Within r2SCAN, a Ga atom (bonded to 4 O; 2.35 Å from the defect) at an O vacancy holding two H (charge +2; as one H on metal and a hydroxyl; the missing O was bonded to 3 Ga; nearest metals Ga at 1.6 Å, Ga at 2.1 Å, Ga at 2.7 Å, Ga at 2.9 Å and In at 3.4 Å) in amorphous InGaZnO₄ quenched at 3 K/ps (remark: not checked against measurements; a learned potential made the glass; includes a lasting rearrangement of the glass; without the cell's charged background, about 0.2 eV higher per unit of positive charge; with the core hole its sign may differ) is found to have an initial-state Ga 1s binding-energy shift (relative to its element's mean in the defect-free film) of 0.03 eV and an initial-state Ga 1s binding-energy shift (relative to the same atom without the defect) of -0.03 eV.